Cl1 K1 O1 Rb2 (#63), (110) surface plane, thickness t = 15.8 Å | HSE | γ_surf 0.23 J/m2
Au1 K2 Na3 O4 (#12), neutral Na vacancy (site 1 of 2), 30-atom supercell | GGA-PBEsol | total spin moment per cell 0.999 μB | highest spin moment of any atom 0.126 μB
As1 Rh1 Te1 (#29), (100) surface plane, thickness t = 9.2 Å | HSE | ionisation energy 5.11 eV
Ir1 Ni1 Ta1 Zn1 (#119), (100) surface plane, thickness t = 7.8 Å | PET-OMat-S (machine-learned potential) | γ_surf 2.20 J/m2
Hf2CSe (R3m), (11-20) surface, 8.4 Å film | HSE03 | calculated bandgap 0.00 eV
chalcopyrite CuGaSe2 (I-42d), Hf substituting for Ga, 12.5% Hf | GGA-PBEsol (remark: doubtful: the moment doesn't fit the electron count, so bands are partly filled on this k-mesh) | total spin moment per cell 0.831 μB | highest spin moment of any atom 0.341 μB
Al1 Ba1 Ga3, (100) film, ~11 Å thick | r²SCAN | WF 3.57 eV
anosovite-type Ta3N5, Ru atom occupying a Ta lattice site (site 2 of 2), sublattice concentration 1/18 | r²SCAN+D3(BJ)-ATM | total spin moment per cell 3 μB | highest spin moment of any atom 1.570 μB